We ran HSE06 on Mg2TaN3 in C2/m, #12 and found that its calculated bandgap is 2.18 eV.

When PbBi3Te6 in R-3m, #166 is calculated with r2SCAN+rVV10, the calculated bandgap is 0.00 eV.